Computed values

compound; case; method; remark; ¹⁷O QCC (C_Q) [MHz]
reduced-density amorphous InGaZnO4 (ρ = 4.75 g cm⁻³); O atom (bonded to 1 In and 2 Zn at 1.92 to 2.05 Å), defect-free, melt-quenched sample 6; LAK on r²SCAN geometries; "such values missed their lab check; a learned potential made the glass"; 5.00